DFT results

a RuIr(110) slab [P4/mmm] (thickness t = 7.6 Å) was studied in GGA-PBE, where its E_vac − EF equals 4.86 eV.
Within DFT-LDA, a sheet of CuSnO2 [P4mm] (number of layers: 3) (remark: doubtful) is found to have an E_vac − EF of 5.51 eV.
a Ti2SeS(100) slab [Imm2] (thickness t = 4.9 Å) was studied in GGA-PBEsol, where its E_vac − EF equals 3.97 eV.
A sheet of CuPbO2 [P4mm] (number of layers: 4) was studied in rev-vdW-DF2 (remark: doubtful), where its E_vac − EF equals 5.89 eV.